DFT results

- RhGaS (Pmn21): PBEsol isotropic shear modulus μ (Hill approximation) 71.04 GPa, E_VRH 181.1 GPa, Voigt-Reuss-Hill Poisson ratio ν_VRH 0.275, speed of sound (longitudinal, polycrystalline) 5.643 km/s, aggregate shear-wave velocity V_S 3.145 km/s
- In3AuBi4 (No. 121): PET-OMAD-S (machine-learned potential) isotropic shear modulus μ (Hill approximation) 3.67 GPa, E_VRH 10.67 GPa, C11 41.27 GPa, C12 37.16 GPa, C13 38.03 GPa, C33 44.12 GPa
- MgHfPdIn (No. 216): PET-MAD-S 1.6 (machine-learned potential) isotropic shear modulus μ (Hill approximation) 27.72 GPa, E_VRH 76.33 GPa, C11 117.9 GPa, C12 96.07 GPa, C44 50.76 GPa, Voigt-Reuss-Hill Poisson ratio ν_VRH 0.377
- alpha-cadmium sulphate, under 4 GPa: PBEsol isotropic shear modulus μ (Hill approximation) 31.52 GPa, E_VRH 85.06 GPa, Voigt-Reuss-Hill Poisson ratio ν_VRH 0.349, speed of sound (longitudinal, polycrystalline) 5.235 km/s, aggregate shear-wave velocity V_S 2.521 km/s